{"formula": "O vacancy plus Cl close to the interface between monoclinic-phase HfO2(001) and amorphous SiO2", "case": "z = 0.2 Å into m-HfO2, with z = 0 at interface 1", "xc": "r2SCAN", "remark": "one site in one model; the defect moves or rebonds away from this site; includes a wider rearrangement of the stack; its depth differs with its charge; not checked against measurements", "energy required to remove the Cl atom to a free neutral atom at fixed defect charge +1 [eV]": 4.87, "energy required to remove the Cl atom to a free neutral atom at fixed defect charge 0 [eV]": 2.87, "energy required to remove the Cl atom to a free neutral atom at fixed defect charge -1 [eV]": 4.18, "binding energy (positive if bound) relative to a free Cl atom (Fermi level at the VBM of monoclinic HfO2) [eV]": 0.06, "binding energy (positive if bound) relative to a free Cl atom (Fermi level at mid-gap of monoclinic HfO2) [eV]": 2.36, "binding energy (positive if bound) relative to a free Cl atom (Fermi level at the CBM of monoclinic HfO2) [eV]": 4.18}
{"formula": "indium gallium oxide (amorphous, 1 In per 2 Ga)", "case": "O atom (of those within 4 Å) whose 1s level changes most at an O vacancy holding one H (charge +1)", "xc": "HSE06 ΔSCF on r2SCAN geometries", "remark": "not checked against measurements; a learned potential made the glass; some sites aren't minima in HSE06; some sites include a lasting rearrangement of the glass", "O 1s binding energy shift scatter (1σ, 24 sites) [eV]": 0.50}
{"formula": "indium zinc oxide (amorphous, 1 In per 2 Zn)", "case": "Zn atom (bonded to 4 O; to 5 O without the defect; 2.87 Å from the defect) at an O vacancy with one H 2.9 Å away (charge -1; as H on metal; the missing O was bonded to 1 In and 3 Zn; the metals nearest to the vacant site are Zn at 1.5 Å, Zn at 1.6 Å, Zn at 1.9 Å, In at 2.7 Å and In at 2.9 Å)", "xc": "HSE06 on r2SCAN geometries", "remark": "such values missed their lab check; a learned potential made the glass; metals trap two of the electrons, and in HSE06 such forms are almost never as stable as charge +1", "⁶⁷Zn quadrupole coupling C_Q (eQV_zz/h) [MHz]": -19.2}
{"formula": "the gas-phase oxidative addition Ir(MeCp) + H2S → IrH(MeCp)(SH)", "xc": "ωB97X-D3(BJ)", "Hirshfeld partial charge on the Ir atom of the first reactant [e]": 0.03, "d(S–H) of the reacting bond in the second reactant [Å]": 1.34, "S-H Mayer BO (reacting bond, reactant 2)": 0.99, "Hirshfeld charge at the S center of the second reactant [e]": -0.13}